First-principles data

We ran DFT-LDA on SbVSe4 (space group P63/mmc, #194) and found that its electronic density of states near the Fermi level (within about 0.4 eV) is 0.670 states/eV per atom, its spin polarization ratio near the Fermi energy is 39.88 % and its largest on-site spin moment is 1.150 μ_B.
When Sn3TiS8 (space group Pm, #6) is calculated with rev-vdW-DF2 (remark: doubtful), the electronic density of states near the Fermi level (within about 0.4 eV) is 0.135 states/eV per atom.
We ran r2SCAN meta-GGA on MoSiC2 (space group Ima2) and found that its electronic density of states near the Fermi level (within about 0.4 eV) is 0.427 states/eV per atom and its total energy with respect to the R3m-ordered phase is 58.97 meV/atom.
When VTiO4 (space group P-421m, #113) (+1.5% biaxial strain in the (001) plane, other dimensions held) is calculated with LAK, the electronic density of states near the Fermi level (within about 0.4 eV) is 0.253 states/eV per atom, the spin polarization ratio near the Fermi energy is 99.48 % and the largest on-site spin moment is 1.001 μ_B.
We ran DFT (PBE) on Ni4Pt4CoFe3 (space group Pmm2, #25) (+1% uniaxial strain along [100]) and found that its electronic density of states near the Fermi level (within about 0.4 eV) is 0.936 states/eV per atom, its spin polarization ratio near the Fermi energy is -53.16 %, its largest on-site spin moment is 3.084 μ_B, its strain energy is 0.699 meV/atom and its applied uniaxial stress (σ > 0 for tension) is 1.688 GPa.
We ran DFT (PBE) on Sn2Mo2S7Se (space group P3m1, #156) and found that its electronic density of states near the Fermi level (within about 0.4 eV) is 0.192 states/eV per atom.
When Ti3Zr3C2N4 (space group Cm, #8) (+1% uniaxial strain along [010]) is calculated with r²SCAN+rVV10, the electronic density of states near the Fermi level (within about 0.4 eV) is 0.334 states/eV per atom.
When Ti2NbHfO8 (space group P422, #89) (-1.6% biaxial strain in the (100) plane) is calculated with DFT (PBEsol) (remark: doubtful: the cells may differ in a second way, such as a distortion that only some of them made, so their differences needn't come from the stated change), the electronic density of states near the Fermi level (within about 0.4 eV) is 0.294 states/eV per atom, the spin polarization ratio near the Fermi energy is 66.65 %, the strain energy is 6.343 meV/atom and the half-trace of the in-plane stress tensor (compression negative) is -7.373 GPa.